gate stack of 2 nm HfO<sub>2</sub> on 1.3 nm SiO<sub>2</sub> with isolated Zr dopants in the HfO<sub>2</sub>
functional: DFT (PBEsol)
EOT: 1.75 nm